Crystal & Space group & System & Method & Remark & Bulk modulus [GPa] & experimental value \\
\hline
Al2TaNbO8 & #8 & - & PET-OMat-S (machine-learned potential) & - & 177 & - \\
ferroelectric LiNbO3 & - & - & GGA-PBEsol & - & 116 & bulk modulus 112 GPa \\
alpha-SnO & - & - & r²SCAN+rVV10 & - & 46 & bulk modulus 35 GPa \\
TaNbP2 & #8 & - & PET-OMAD-S (machine-learned potential) & - & 189 & - \\
SrGaGeH & #156 & - & GGA-PBEsol & - & 53 & - \\
TiS2 & #164 & with the lattice vectors of SnS2 & PBE+D3(BJ) & - & 9 & unstrained TiS2 (P-3m1): bulk modulus 45.9 GPa \\
CsBr & #194 & - & PET-MAD-S 1.6 (machine-learned potential) & - & 8 & CsBr (Pm-3m): bulk modulus 16.7 GPa \\
Hf3PtSi4 & #6 & - & PET-OMat-S (machine-learned potential) & - & 135 & - \\
LiPd & #221 & with the lattice vectors of MgPd & GGA-PBE & - & 25 & - \\
Y4AgHg2Cd & #166 & - & GGA-PBEsol & - & 72 & - \\
WRhCo2 & #123 & - & PET-OMat-S (machine-learned potential) & - & 254 & - \\
GePbCSn & Pmm2 & - & SevenNet-0 (machine-learned potential) & doubtful: it relaxed to a cell whose proportions differ from the given one's by over 8% & 56 & - \\
KAgSnF6 & #216 & - & PBE+D3(BJ) & - & 37 & - \\
SnGe2TiO8 & #35 & - & PET-MAD-S 1.6 (machine-learned potential) & - & 225 & - \\
Bi2In4SeTe8 & Cm & - & PET-OMat-S+D3(BJ) (machine-learned potential) & - & 36 & - \\
Fe3CoPd4Ni4 & Pmm2 & - & MACE-MPA-0 (machine-learned potential) & - & 181 & - \\
Zn2SSe & #115 & - & GGA-PBEsol & - & 72 & - \\
rock-salt NaF & Fm-3m & - & GGA-PBEsol & - & 50 & bulk modulus 46.48 GPa (NaCl structure, ultrasonic) \\
wurtzite InN & P63mc & - & DFT-LDA & - & 146 & bulk modulus 144 GPa (wurtzite, X-ray diffraction) \\
ZrC & #225 & with the lattice vectors of NbC & MACE-MPA-0 (machine-learned potential) & - & 396 & unstrained ZrC (cubic, Fm-3m): bulk modulus 223 GPa (293 K, polycrystal average from single-crystal data) \\
BBiO4 & #82 & - & GGA-PBEsol & - & 28 & - \\
In3PAs2 & P3m1 & - & PET-MAD-S 1.6 (machine-learned potential) & - & 59 & - \\
CuCo7 & P4/mmm & - & MACE-MPA-0 (machine-learned potential) & - & 191 & - \\
cubic BaCl2 & #225 & - & PET-OMAD-S+D3(BJ) (machine-learned potential) & - & 36 & BaCl2 (Pnma): bulk modulus 47.2 GPa \\
Ag2CuSn & #25 & - & SevenNet-l3i5 (machine-learned potential) & - & 87 & - \\
Pt & - & - & DFT-LDA & - & 309 & bulk modulus 278.3 GPa (298 K, isothermal) \\
CdZnSe2 & #115 & - & Stillinger-Weber (force field) & - & 59 & - \\
NaPbI3 & #221 & - & GGA-PBEsol & - & 17 & - \\
HfVO4 & P21/c & - & MACE-MPA-0 (machine-learned potential) & - & 217 & - \\
RuGe & P213 & on the lattice of RuSi & MACE-MPA-0 (machine-learned potential) & - & 337 & - \\
Cu2InAlS4 & P-3m1 & - & SevenNet-l3i5 (machine-learned potential) & - & 66 & - \\
In4AlSb5 & #82 & - & SevenNet-0 (machine-learned potential) & - & 40 & - \\